Simulation summary

Compound & Symmetry & System & Method & Remark & Result \\
\hline
Al$_{3}$Cu$_{3}$MoNb & Pm, monoclinic & +1.5% shear strain between [100] and [010] & SCAN & - & density of states within about 0.4 eV of the Fermi level 0.511 states/eV per atom \\
Ta4RuS8 & P-3m1 & - & LDA+SOC & - & density of states within about 0.4 eV of the Fermi level 0.499 states/eV per atom \\
GeNi$_{3}$Si$_{2}$ & Pm, monoclinic & +1% uniaxial strain along [001] & r²SCAN & - & density of states within about 0.4 eV of the Fermi level 0.292 states/eV per atom \\
Ag$_{6}$MgP$_{4}$ & P-6m2, hexagonal & - & GGA-PBE & - & density of states within about 0.4 eV of the Fermi level 0.333 states/eV per atom \\
In$_{6}$NSb$_{5}$ & P31m, trigonal & -2.4% biaxial strain in the (0001) plane & r²SCAN & - & density of states within about 0.4 eV of the Fermi level 0.077 states/eV per atom; energy relative to the unstrained cell 13.19 meV/atom; mean in-plane stress, positive in tension -2.874 GPa \\
Mo₃ReS₈ & P6̄m2 & at a pressure of 0.5 GPa & PBE+D3(BJ) & - & density of states within about 0.4 eV of the Fermi level 0.255 states/eV per atom \\
PdNiSi2 & P21/m & +1.5% biaxial strain in the (001) plane & GGA-PBEsol & - & density of states within about 0.4 eV of the Fermi level 0.290 states/eV per atom; energy relative to the unstrained cell 5.867 meV/atom; mean in-plane stress, positive in tension 4.671 GPa \\
Al$_{3}$CeNiPd & P6$_{3}$/mmc, hexagonal & - & LAK & - & density of states within about 0.4 eV of the Fermi level 1.059 states/eV per atom \\
NbW2MoS8 & P-6m2 & - & GGA-PBEsol & - & density of states within about 0.4 eV of the Fermi level 0.188 states/eV per atom \\
MoReS$_{8}$Ti$_{2}$ & P3m1, trigonal & - & PBE+D3(BJ) & doubtful & density of states within about 0.4 eV of the Fermi level 0.341 states/eV per atom; spin polarisation near the Fermi level 9.19 % \\
Hf3WGe3Si5 & P2 & on the lattice of Ti3WGe3Si5 & GGA-PBEsol & - & density of states within about 0.4 eV of the Fermi level 0.241 states/eV per atom \\
Ag$_{3}$Au$_{7}$Bi$_{3}$Sn$_{2}$ & P3m1, trigonal & - & optB88-vdW & - & density of states within about 0.4 eV of the Fermi level 0.354 states/eV per atom \\
C$_{5}$Ge$_{3}$Pb$_{4}$Sn$_{4}$ & P3m1, trigonal & - & rev-vdW-DF2 & - & density of states within about 0.4 eV of the Fermi level 0.312 states/eV per atom \\
LiMg$_{14}$Zr & Amm2, orthorhombic & - & revPBE & - & density of states within about 0.4 eV of the Fermi level 0.490 states/eV per atom \\
Zr3TiNb2N6 & Pm & +3% uniaxial strain along [100] & GGA-PBEsol & - & density of states within about 0.4 eV of the Fermi level 0.386 states/eV per atom \\
IrNi$_{7}$Si$_{8}$ & Cm, monoclinic & at 2 GPa & r²SCAN & - & density of states within about 0.4 eV of the Fermi level 0.244 states/eV per atom \\
ordered Ta$_{0.5}$Nb$_{0.5}$C & P-6, hexagonal & - & r²SCAN+rVV10+SOC & - & density of states within about 0.4 eV of the Fermi level 0.461 states/eV per atom \\
Co$_{2}$Si$_{3}$TaZr$_{2}$ & Cmc2$_{1}$, orthorhombic & +1.6% biaxial strain in the (001) plane, other dimensions held & r²SCAN & - & density of states within about 0.4 eV of the Fermi level 0.609 states/eV per atom \\
PdPtSe$_{2}$Te$_{2}$ & P3m1, trigonal & - & GGA-PBEsol & - & density of states within about 0.4 eV of the Fermi level 0.378 states/eV per atom \\
PRu$_{2}$ & Pnma, orthorhombic & +0.5% biaxial strain in the (001) plane & AM05 & - & density of states within about 0.4 eV of the Fermi level 0.915 states/eV per atom \\
C$_{6}$HfTa$_{5}$ & P-3m1, trigonal & - & GGA-PBE & - & density of states within about 0.4 eV of the Fermi level 0.298 states/eV per atom \\
NbReS$_{8}$SnW & Pmm2, orthorhombic & - & LDA & - & density of states within about 0.4 eV of the Fermi level 0.371 states/eV per atom \\
jacutingaite (HgPt$_{2}$Se$_{3}$) & - & - & SCAN & - & density of states within about 0.4 eV of the Fermi level 0.179 states/eV per atom \\
HfPt6Si6 & P6/mmm & at 5 GPa & GGA-PBE & doubtful & density of states within about 0.4 eV of the Fermi level 0.446 states/eV per atom \\